First-principles data

Calculations on Sn_Ga–Cd_Ga in wurtzite GaN (charge +1, spin 1/2, about Cs symmetry, nucleus: Ga with 4 N at 1.93 to 1.95 Å, 1.95 Å from the atom with the most spin) with DFT-HSE06 yield a quadrupole coupling eQVzz/h of ⁶⁹Ga of 14.6 MHz, a field-gradient asymmetry η of 0.00, a net spin on the atom (in its Voronoi cell) of -0.006 electrons, a net s spin on the atom (in its PAW sphere) of -0.005 electrons, a net p spin on the atom (in its PAW sphere) of -0.009 electrons and a net d spin on the atom (in its PAW sphere) of 0.008 electrons. Calculations on Be on Ga's site next to Ca on Ga's site in beta-Ga2O3 (space group C2/m) (charge -1, spin 1/2, on the Ga site with 4 O at a mean 1.84 Å and the Ga site with 6 O at a mean 2.00 Å, about C1 symmetry, nucleus: Ga with 6 O at 1.92 to 2.08 Å, 4.0 Å from the atom with the most spin) with r2SCAN on HSE06 geometries yield a quadrupole coupling eQVzz/h of ⁶⁹Ga of 9.83 MHz and a net spin on the atom (in its Voronoi cell) of 0.000 electrons.